Calculated properties

amorphous Si3N4 with 4.3 NH2 and 4.3 NH per nm², reaction C5H9O2* + H* → tBuCOOH at a full inhibitor layer of pivalic acid (bound by tBuCOOH + NH2* → C5H9O2* + NH3; 3.4 per nm²), 1.16 nm² cell by transition-state theory on r2SCAN+rVV10 (remark: this method missed its lab check on layers' densities and losses; a higher saddle may lie on the way; its edge-sharing tetrahedra may be unusually reactive; one patch of a glass that a learned potential made; the slab has a lower form) → Arrhenius activation energy in the forward direction at 250 °C 3.12 eV, log10 of the forward pre-exponential factor (in s⁻¹) at 250 °C 13.5, log10 k_fwd (k_fwd in s⁻¹) at 250 °C -16.5, decadic logarithm of the reverse reaction rate constant, k in s⁻¹, at 250 °C -0.1